Zn-doped cubic BN (F-43m) with 3.12% of the B sites substituted (2.7×10²¹ cm⁻³), periodically doped with neutral impurities, r2SCAN cell parameters from before doping, excluding SOC; TASK on r²SCAN geometries (remark: not checked against measurements; its carriers are neither clearly free nor bound; the valence band edge is ill-defined); calculated mean height above the valence band edge of the majority-spin impurity band in the forbidden gap 0.10 eV; calculated in-gap impurity band minimum above the VBM (majority spin) -0.06 eV; calculated in-gap IB maximum, E_max − Ev (majority spin) 0.32 eV; fractional occupation of the majority-spin impurity band in the band gap 97 %; Zn contribution to the majority-spin impurity band in the band gap 15 %; contribution of the atoms neighboring Zn to the majority-spin in-gap impurity band 33 %
polar orthorhombic (Pca21) ZrO2 with La on 6.25% of the cation sites and compensating vacancies on 1.56% of the O sites, (111) film at -1% biaxial strain, one quasi-random Zr30La2O63 cell, uniform polarization reversal with the polar and spacer layers swapping roles; r²SCAN+rVV10; saddle-point volume per cation site 34.29 Å³; calculated bandgap (at the transition state) 4.0 eV
bare cubic TaN(100), distorted, surface Ta atom (bonded to 5 N, and to Cl of the adsorbate; 0.7 Å below the adsorbate-free surface's top heavy atom; one of 2 alike) beside intact adsorbed TaCl5, coverage 0.65 per nm²; RPBE ΔSCF on r²SCAN+rVV10 geometries (remark: its lab check passed, but had no case like this; the thin slab distorts; the surface is metastable, as it has a lower form; the slab is probably too thin, so it may be 0.4 eV off); Ta 4f7/2 BE shift from the substrate signal 0.03 eV
In-Ga-Zn oxide (amorphous, 2:1:3 metal atomic ratio), In atom (bonded to 4 O; to 5 O without the defect; 2.53 Å from the defect) at an O vacancy with two H 3.6 and 3.9 Å away (charge +2; as one H on metal and a hydroxyl; the missing O was bonded to 1 In and 3 Zn; the metals nearest to the vacant site are Zn at 1.7 Å, Zn at 2.2 Å, Zn at 2.2 Å, In at 2.5 Å and Zn at 3.0 Å); r2SCAN meta-GGA (remark: such values missed their lab check, which had only other elements; a learned potential made the glass); ¹¹⁵In quadrupolar coupling constant C_Q 435 MHz; EFG tensor asymmetry 0.78
α-cristobalite SiO2(101) with 4.9 single silanols per nm², etch step (*O)SiF(CH3)2 + HF(g) + NH3(g) → *OH + NH3(g) + SiF2(CH3)2(g) (HF breaking the last Si-O back bond, with NH3 as the proton's relay), 1.63 nm² cell; transition-state theory on RPBE//r²SCAN+rVV10 (remark: r2SCAN+rVV10 missed its lab check on barriers; a barrierless path may exist; a higher saddle may lie on the way; a proton is already shared or passed in the adsorbed state); log10(k/s⁻¹) for barrier crossing from the adsorbed state at 25 °C -2.9; log10(k/s⁻¹) for barrier crossing from the adsorbed state at 250 °C 3.9; log10(k/s⁻¹) for barrier crossing from the adsorbed state at 600 °C 7.6
aqueous scission of the Si-Si bond in Si(OH)₂-Si by OH⁻ together with N(CH₃)₄⁺ on the edge of a 10-atom silicon cage terminated with H, a cluster model of Si (100), 3 additional explicit water molecules, 1 M preassociated etchant, associative pathway; PBE0-D3(BJ)/SMD//B3LYP-D4 (remark: this method missed its lab check; in ωB97M-V/SMD it lies below a neighboring minimum, so is no barrier from that side); ΔG(TS2, Si–Si cleavage) vs. separated reactants at 25 °C -4.2 kJ mol⁻¹
AlH₂F···SiH₃F product complex formed by gas-phase ligand exchange between AlHF₂ and SiH₄, multiplicity = 1; PBE0-D3(BJ)//ωB97X-D3(BJ) (remark: not checked against measurements); H(298 K) − ΣH(free reactants, 298 K) 12.4 kJ mol⁻¹
zircon-type hafnium silicate, Si_Hf-Va_O, charge -2, atom: O with 2 Si at 1.63 to 1.89 Å and 1 Hf at 2.23 Å, 1.9 Å from the defect; PBEsol ΔSCF on r²SCAN geometries (remark: such values missed their lab check); O 1s core-level binding energy shift from the defect-free crystal -0.50 eV
GeO₂ glass, reaction Ge-O + HCl → Ge-Cl + H-O of one molecule with one Ge-O bond, for cleavage of one 1.75 Å bond selected for a low transition-state energy, where the attacked Ge has 4 O neighbors and the departing O has 2 Ge neighbors, with an Ge–O–Ge angle of 128°; r²SCAN+rVV10 (remark: this method missed its lab check on reaction energies; a learned potential made the glass); ΔrG at 25 °C and gas partial pressures of 1 bar each 0.12 eV; ΔrG at 400 °C and gas partial pressures of 1 bar each 0.62 eV; ΔrG at 900 °C and gas partial pressures of 1 bar each 1.26 eV
single W atom adsorbed on a pseudomorphic Re bilayer on Ru(0001); RPBE (remark: not checked against measurements; the added element's arrangement is assumed); Ea for hopping along the fast-diffusion direction 0.406 eV
FE ZrO₂(111) (Pca2_1) between (111)-oriented silver plates with no voltage across them, single-domain slab with 6 cation planes, fcc silver strained to fit it, atomically abrupt interfaces, polarization measured from the cubic fluorite structure; r²SCAN+rVV10 (remark: this method missed its lab check; the electrode is strained by up to 6.2%; includes any change in the interface's bonding); electron barrier change ΔΦn upon polarization switching (away from the electrode minus toward it) 0.48 eV; effective screening length 0.087 Å
gallium arsenide (GaAs) (F4̄3m, no. 216), ordered alloy with tin at a site fraction x = 1/8 on the gallium sublattice, cell formula Ga₇SnAs₈, SG F4̄3m, charge 0; r2SCAN meta-GGA; mean lattice parameter ⟨a⟩ (host-cell basis) 5.764 Å
a 3-atom Zn cluster on Mo(110), unreacted with the surface; r²SCAN+rVV10 (remark: this method missed its lab check); energy change on going from the flat-lying to the heaped or upright form 1.38 eV
hydroxylated monoclinic HfO2(001), with 7.6 bridging OH per nm², then modified (added HCl: 5.7 per nm²), recoil ejection of H2O from the surface, H₂O recoiling as a unit along the outward normal, bound to the surface by 1 O–Hf bond, its O initially 1.14 Å below the uppermost atom, 1.06 nm² supercell at 0 K; PBEsol on r²SCAN geometries (remark: not checked against measurements); ΔE for removal of neutral H₂O to infinity (all atoms frozen) 1.96 eV
reaction of WBr₅(g) with 5/3 Al(CH₃)₃(g) to give W(s), 5/3 AlBr₃(g) and 5/2 C₂H₆(g); optB88-vdW//rev-vdW-DF2 (remark: this method missed its lab check, putting depositions too far uphill); electronic energy of reaction -5.39 eV; free energy of reaction, ΔGr, at 200 °C and a partial pressure of 1 bar for each gas -5.63 eV; free energy of reaction, ΔGr, at 300 °C and a partial pressure of 1 bar for each gas -5.71 eV; free energy of reaction, ΔGr, at 400 °C and a partial pressure of 1 bar for each gas -5.78 eV
TaP (I41md), free-standing 1.14 nm thick (001) film, 8 atomic layers, unlike faces with the top one Ta-terminated, with 9 H atoms/nm² adsorbed in an ordered layer on the top face, 300 K, current along the more conductive in-plane <100> axis; PBEsol on rescaled r²SCAN geometries (remark: not checked against measurements; for the clean film: functionals differ widely on its moments); ballistic conductance ratio G/G_clean (same crystallographic direction) 0.679
Al(C₂H₅)₃* dissociation to Al(C₂H₅)₂* and C₂H₅* on Al–Co-terminated CoAl(110) with an adlayer of 14.3 Al atoms nm⁻², lateral cell area: 0.91 nm²; harmonic transition-state theory on RPBE//rev-vdW-DF2 (remark: an adsorbed state may be short-lived; it may split as it lands; the saddle has no imaginary mode on a rigid slab; may be too fast, as any rise to the separated fragments isn't counted); log10 of the forward rate constant in s⁻¹ at 200 °C 12.9; log10 of the forward rate constant in s⁻¹ at 300 °C 12.8; log10 of the forward rate constant in s⁻¹ at 400 °C 12.8
ZnO(101̄0) (wurtzite), fluorinated, 11.9 F per square nanometre, O atom (in C5HF6O2; bonded to C, and to 2 Zn of the surface) of reacted hexafluoroacetylacetone (enol) (split into C5HF6O2 (on Zn) and H (on O)), surface concentration Γ = 0.75 nm⁻²; r²SCAN on r²SCAN+rVV10 geometries (remark: the surface is metastable, as it has a lower form; other products may be lower); net Bader charge of the oxygen atom in the ground state -1.22 e; Bader atomic charge q(O) in the core-hole final state, hole charge counted -0.75 e; extra electrons in the adsorbate's Bader volumes with the core hole relative to the ground state (overestimate of charge transfer) 0.21
In-Ga-Zn oxide (amorphous, 2:1:1 metal atomic ratio), O atom (bonded to 1 In, 1 Ga and 1 Zn at 1.83 to 2.19 Å), sample 8, generated by quenching, no defect introduced; HSE06 on r²SCAN geometries (remark: such values missed their lab check; a learned potential made the glass; the sign means little, as η is near 1); ¹⁷O quadrupolar coupling constant C_Q 3.65 MHz
F-covered AlN(0001) (3 F per 4 topmost Al), Si atom (bonded to 4 Cl, and to F of the surface) of intact adsorbed SiCl4, surface concentration Γ = 1.00 nm⁻²; PBEsol ΔSCF on r²SCAN+rVV10 geometries (remark: its lab check passed, but had no case like this; the slab has an unscreened polarization field; the slab's own field lowers the top's lines by roughly 0.55 eV against the substrate's; at best metastable, as a reacted form is lower; a bond of the surface opens); BE(Si 2p3/2) relative to E_vac of the surface prior to adsorption (single-line experimental calibration) 110.79 eV
reaction Si3H8* → SiH3SiHSiH3* + H* on Si-terminated tetragonal MoSi2(112) precovered with 3.6 (Cp) per nm², lateral cell area: 1.65 nm²; harmonic transition-state theory on rev-vdW-DF2 (remark: this method missed its lab check on clean surfaces' barriers; the layer rearranges into a higher form than its reference, and a lower one may exist; the barrier may be too high, as the path starts above the reactants' lowest state; the search may have missed a lower arrangement of the layer); log10 of the reverse rate constant in s⁻¹ at 300 °C, per site at unit coverages 4.4
clean (110) surface of InAs, surface In atom (bonded to 3 As, and to N of the adsorbate; 0.2 Å below the adsorbate-free surface's top heavy atom) beside the adsorbed product of the step SiMe3(NMe2) → SiMe3* + NMe2*, surface concentration Γ = 0.64 nm⁻²; HSE06 ΔSCF on r²SCAN+rVV10 geometries (remark: its lab check passed, but had no case like this; the product may have lower forms); In 3d5/2 BE shift from the substrate signal -0.36 eV
IrSi thermal ALD (IrF₆ → Si₂H₆ pulse sequence) on IrSi(011) (Si-terminated, b < a < c), doses: 10 Pa for 2 s then 100 Pa for 10 s, with 5 s purges; a mean-field microkinetic model on RPBE//rev-vdW-DF2 (worse than guessing on published processes) (remark: this model missed its lab check; saturation is unsure, as dense layers rebuild the surface; a dose's limit may be the assumed depth at some temperatures; near this end, the deposit may be partly another silicide or the metal); upper edge of the ALD window within the scanned range of 50 to 400 °C 250 °C
gallium nitride (GaN), Hg_Ga, charge 0, spin 1/2, about Cs symmetry, nucleus: N with 3 Ga at 1.90 to 1.92 Å and 1 Hg at 2.18 Å, 3.59 Å from the atom with the most spin, mean of 2 alike; HSE06 hybrid DFT; spin-up minus spin-down p occupation in the atom's PAW sphere 0.038 electrons